Within PBE0-D3(BJ), gaseous Cd(NMe2) is found to have a Cd-N bond length (central atom to ligand) of 2.363 Å, an IAO partial charge of the central Cd atom of 0.31 e and a Bader charge of the central Cd atom of 0.22 e.